{"formula": "orthorhombic barium nickel tetrafluoride", "sg": "Cmc21, No. 36", "case": "transition: Néel", "xc": "HSE06 fit to orders", "mean-field Néel temperature T_N from HSE06 energy mapping [K]": 108, "Curie–Weiss temperature ΘCW from a spin-model fit to HSE06 energies of magnetic orders [K]": -111, "spin-wave bandwidth (HSE06, total-energy mapping) [meV]": 28, "spin-wave speed c from a spin model fitted to HSE06 energies of magnetic orderings [km s⁻¹]": 14.4}